Simulation summary

Calculations on V_Si^{0} in rhodium silicide (Pnma, No. 62) with RPBE on r2SCAN geometries (remark: not checked against measurements) yield a formation energy (against bulk Si) of 2.79 eV.

Calculations on an O atom (neighbours Ga at 1.80 Å (which has 4 O), In at 2.04 Å (5 O), In at 2.13 Å (4 O); 2.54 Å from the defect) at interstitial H (charge -1; as H on metal; nearest metals Zn at 1.8 Å, In at 1.9 Å, Ga at 2.6 Å, Ga at 3.0 Å and In at 3.0 Å) in amorphous phase of In-Ga-Zn-O with 3:2:1 cation stoichiometry with HSE06 on r2SCAN geometries (remark: such values missed their lab check; a learned potential made the glass; usually not the lowest form at this charge) yield a quadrupole coupling C_Q of ¹⁷O of 4.97 MHz and a field-gradient asymmetry η of 0.38.

Calculations on the ligand redistribution InHCl2(g) + SiH4(g) → InH2Cl(g) + SiH3Cl(g) with PBE0-D3(BJ)//ωB97X-D3(BJ) (remark: not checked against measurements) yield an activation enthalpy at 298 K (from separated reactants, singlet path) of 67.6 kJ/mol.

With r2SCAN+rVV10, we obtain for one F atom on free-standing monolayer 1H-WS2 with two S vacancies, one in each face and as close as they can be (remark: r2SCAN+rVV10 missed the one such barrier measured; bonds of the sheet break open; only between two bound sites, not for getting free) a barrier to pass through the sheet from where it lands of 3.03 eV.

Calculations on rhombohedral (R3m) InGaZnO4 in which 4% of the Ga is replaced by Si ([Si] = 4.9×10²⁰ cm⁻³) (gallium and zinc occupying different crystal layers, neutral dopant superlattice, r2SCAN cell parameters of the undoped host, SOC excluded) with TASK on r2SCAN geometries (remark: the same calculation in HSE06 missed its lab check) yield a rise of the absorption edge (undoped host with as many electrons in rigid bands) of 0.721 eV, an optical effective mass (undoped host with as many electrons in rigid bands) of 0.369 m_e and a unscreened plasma energy (undoped host with as many electrons in rigid bands) of 1.35 eV.

With CCSD(T)//ωB97X-D3(BJ), we obtain for the loss of PF3 from CuCl(PF3) to give CuCl in the gas phase (remark: not checked against measurements) a bond dissociation energy at 0 K of 1.74 eV.

Calculations on Ar_i in HZO (P-1, No. 2) (alloy with an ordered atomic arrangement) with r2SCAN yield a Bader charge of the Ar atom (defect charge +2) of -0.04 e and a Bader charge of the Ar atom (defect charge 0) of -0.06 e.

Calculations on Al1 N1 Ti2 (P6_3/mmc, No. 194) (Mn+1AXn (MAX) phase, pulled along [10-10], remaining stress components fully relaxed) with RPBE (remark: not checked against measurements) yield an engineering tensile strain at the peak stress of 25 %.